DFT results

## MoSnS2Se2 (space group P3m1), neutral sulfur-on-molybdenum antisite (S_{Mo}) (site 1 of 2), 36-atom host supercell
rVV10 results
density of electronic states g(E) within roughly 0.4 eV on either side of the Fermi level: 0.366 states/eV per atom

## hafnium zirconium selenide HfZrSe4 (space group P-3m1), neutral hafnium monovacancy (V_{Hf}), 24-atom host supercell
PBE+D3(BJ) results
remark: doubtful
total magnetic moment per cell: 1.98 Bohr magnetons
maximum spin magnetic moment on a single atom: 0.143 Bohr magnetons

## gallium aluminum nitride Ga2AlN3 (space group R3), silicon at the gallium position (Si_{Ga}) (site 2 of 2), 1-in-16 replacement
PBE+D3(BJ) results
remark: doubtful: it includes the strain energy of another functional's geometry
substitutional energy: 0.44 eV

## intermetallic Mn3Sn(0001) surface (space group P6_3/mmc), film thickness 8.6 Å
SevenNet-l3i5 (machine-learned potential) results
specific surface energy: 1.25 J/m^2

## MgC2 (magnesium dicarbide) (space group I4/mmm), (0 0 1) facet, film thickness 5.6 Å
PBEsol results
ionization potential (IP): 6.88 eV

## wurtzite AlAs (space group P63mc), (10-10) surface, 14.0 Å film
LDA results
remark: doubtful: it includes the strain energy of another functional's geometry
specific surface energy: 0.78 J/m^2

## HfB2 (hafnium diboride) (space group P-3m1), neutral nitrogen interstitial (N_{i}), 54-atom cell, B-rich growth conditions
LDA results
remark: doubtful: it includes the strain energy of another functional's geometry
defect formation enthalpy ΔH_f: 2.71 eV

## PdSe2 (space group Pa-3), neutral Pd vacancy, 24-atom cell, Pd-rich
optB86b-vdW results
remark: doubtful: it includes the strain energy of another functional's geometry
defect formation enthalpy ΔH_f: 0.84 eV